Task: estimate the r2SCAN+rVV10 with HSE06 band edges result for Vac_Ba in tetragonal BaAl2Te4 (P4/nbm) (at the defect's most favorable μ limit).
Answer: formation energy with Fermi level at valence band top (charge 0) 2.16 eV, formation energy with Fermi level at valence band top (charge -1) 2.41 eV and formation energy with Fermi level at valence band top (charge -2) 3.12 eV

Task: estimate the r2SCAN result for a random mixed crystal of LaTi1.5Cr0.5Al20 (Fd-3m).
Answer: mixing energy 2.5 meV/atom, interaction parameter 0.150 eV per shared site, net spin moment 0.02 μB/atom, density 3.32 g/cm³ and volume above Vegard's law 0.0 %

Q: What does r2SCAN give for a random alloy of GdTa0.5Nb0.5O4 (C2/c)?
A: The formation energy is -3.46 eV per atom.

Q: What does r2SCAN give for the (110) chalcopyrite CuInS2 surface (terminated by S over CuIn)?
A: The tensile surface stress averaged over directions is 0.1 N/m.

Q: What does HSE06 give for Cl on O's site in C3H12NNaO8P2 (P-1) (site 2i at 0.36 0.3 0.97)?
A: The transition level above valence band (+1/-1) is 3.39 eV and the transition level below conduction band (+1/-1) is 3.29 eV.

Task: estimate the r2SCAN result for the (110) orthorhombic AgInS2 surface (Pna21) (terminated by AgS over AgS and InS).
Answer: filled surface states above valence top 0.30 eV and tensile surface stress averaged over directions -0.4 N/m

Task: estimate the r2SCAN+rVV10 with HSE06 band edges result for H_i in rhombohedral CdGaSbS (R3m) (at the defect's most favorable μ limit).
Answer: formation energy with Fermi level in mid gap 1.90 eV

Task: estimate the HSE06 result for N on Zn's site in Sr2ZnN2 (I4/mmm).
Answer: transition level above valence band (+3/+1) 0.53 eV and transition level below conduction band (+3/+1) 1.14 eV

Q: What does HSE06 give for interstitial H in BaZrF6 (Cmme)?
A: The transition level above valence band (+1/-1) is 6.28 eV and the transition level below conduction band (+1/-1) is 2.44 eV.

Task: estimate the r2SCAN+rVV10 with HSE06 band edges result for Ca4Bi2O (I4/mmm).
Answer: p type limit above valence band -0.75 eV and n type limit below conduction band -0.40 eV

Q: What does r2SCAN+rVV10 give for a neutral Se vacancy in hexagonal BaZrSe3 (P63/mmc) (Se-rich) (remark: Another defect let the crystal relax to a form that is 21 meV per atom lower, so the crystal is unstable at 0 K, and these numbers are for the undistorted form)?
A: The unrelaxed formation energy is 2.89 eV.

Task: estimate the r2SCAN+rVV10 result for the (110) surface of Sn5TeSe4 (I4) (ending in half a plane of SnTe over SnSe).
Answer: tensile surface stress averaged over directions 0.1 N/m

Q: What does HSE06 give for a Sm-on-Ag substitution in chalcopyrite silver aluminium sulfide (remark: 4f levels left out)?
A: The transition level above valence band (+2/+1) is 2.19 eV, the transition level below conduction band (+2/+1) is 0.97 eV, the transition level above valence band (+1/0) is 2.77 eV and the transition level below conduction band (+1/0) is 0.39 eV.

Task: estimate the r2SCAN+rVV10 with HSE06 band edges result for In vacancy in BiInSe3 (R3m) (in the growth that favours it most) (remark: further charges may be stable).
Answer: formation energy with Fermi level in mid gap 1.44 eV

Q: What does r2SCAN+rVV10 give for the (011) orthorhombic BaLaAuTe2S surface (Cmcm) (terminated by Au over Te, from the bulk band edges)?
A: The ionization energy is 5.23 eV.

Task: estimate the r2SCAN+rVV10 with HSE06 band edges result for Zn on Si's site in ZnSiSb2 (I-42d) (remark: further charges may be stable).
Answer: unpaired electrons (charge 0) 0.00, unpaired electrons (charge -1) 1 and unpaired electrons (charge -2) 0.00

Q: What does r2SCAN give for a random mixed crystal of Fe0.767Ni0.233Al (Pm-3m) (remark: The cell didn't keep the structure that is given, since it was strained by 5%, so its values are those of a distorted form)?
A: The volume is 12.3 Å³ per atom.

Task: estimate the HSE06 result for the Y_Ca–Y_Ca complex in cubic CaF2 (Fm-3m) (remark: the host may rearrange around Y_Ca–Y_Ca(-2); the host may rearrange around Y_Ca(-1)).
Answer: binding energy (positive if they attract) (Y_Ca(-1) + Y_Ca(-1) → Y_Ca–Y_Ca(-2)) 0.45 eV

Q: What does HSE06 give for the W_Mo–Vac_Mo complex in 2H-MoS2?
A: The binding energy (positive if they attract) (Fermi level at the valence band's top) is -0.11 eV, the binding energy (positive if they attract) (Fermi level at mid-gap) is -0.12 eV and the binding energy (positive if they attract) (between neutral defects) is -0.11 eV.

Task: estimate the r2SCAN+rVV10 result for a self-localized electron in rhombohedral KLaTe2 (R-3m) (remark: no self-trapped carrier was found).
Answer: trapping energy 0.00 eV

Task: estimate the r2SCAN result for the (101) tetragonal Ba2ZnN2 surface (I4/mmm) (terminated by Ba over N, from the bulk band edges) (remark: The ionisation energy lies outside the usual range, so it may be wrong).
Answer: electron affinity 0.93 eV

Task: estimate the r2SCAN with HSE06 band edges result for As_Sb in tetragonal Ti2Ni2GaSb (I-42d) (at the defect's most favorable μ limit).
Answer: formation energy with Fermi level in mid gap 0.00 eV

Q: What does r2SCAN give for the (10-1) monoclinic HfZrO4 surface (P21) (terminated by 2 O over O, from the bulk band edges)?
A: The ionization energy is 6.24 eV.

Task: estimate the r2SCAN with HSE06 band edges result for Ge_Sb in monoclinic MgTa2Ir3Sb3 (Cc) (4a (0.25, 0.25, 0.26)).
Answer: transition level above valence band (0/-1) 0.04 eV and transition level below conduction band (0/-1) 1.48 eV

Q: What does HSE06 give for the P_Ge–P_Ge complex in zincblende SiGe (modeled as an ordered alloy) (remark: P_Ge–P_Ge(0) can rearrange into a lower defect; P_Ge–P_Ge can rearrange into a lower defect)?
A: The binding energy (positive if they attract) (P_Ge(+1) + P_Ge(+1) + 2 e⁻ → P_Ge–P_Ge(0)) is -0.05 eV.

Task: estimate the r2SCAN result for the (10-2) monoclinic BaCuSi2P3 surface (P21/m) (terminated by BaCu over Si2P).
Answer: surface energy 0.61 J/m²

Q: What does r2SCAN with HSE06 band edges give for Se_S in monoclinic Cu3PSe3S (Cm) (at the defect's most favorable μ limit)?
A: The formation energy with Fermi level in mid gap is -0.04 eV.

Task: estimate the r2SCAN result for Vac_Ca^× in triclinic CaP3 (P-1) (Ca-rich).
Answer: formation energy 4.11 eV

Q: What does HSE06 give for the (001) surface of Be5Te3Se2 (I-4m2) (ending in half a plane of Be over Se, Be and Te, from the bulk band edges)?
A: The electron affinity is 2.98 eV.

Task: estimate the HSE06 result for Ge_i in orthorhombic Mg2GeO4 (Pnma).
Answer: transition level above valence band (+2/0) 4.22 eV and transition level below conduction band (+2/0) 1.26 eV

Q: What does r2SCAN give for a random mixed crystal of Sc0.75Pt2.25In (Pm-3m) (remark: The cell didn't keep the structure that is given, since its atoms moved up to 1.0 Å from their sites and it was strained by 8%, so its values are those of a distorted form)?
A: The mixing energy is -314.2 meV/atom, the interaction parameter is -2.235 eV per shared site, the net spin moment is 0.00 μB/atom, the density is 13.95 g/cm³ and the volume above Vegard's law is -0.4 %.

Q: What does r2SCAN with HSE06 band edges give for Vac_Sr in monoclinic SrAl4O7 (C2/c) (remark: further charges may be stable)?
A: The zero phonon line (electron capture at charge -1) is 3.99 eV, the relaxation energy (electron capture at charge -1) is 1.12 eV, the mean phonon energy (electron capture at charge -1) is 78 meV, the lower bound on the Huang Rhys factor (electron capture at charge -1) is 14.4, the classical barrier to nonradiative capture (electron capture at charge -1) is 1.84 eV and the emission peak if radiative (electron capture at charge -1) is 2.87 eV.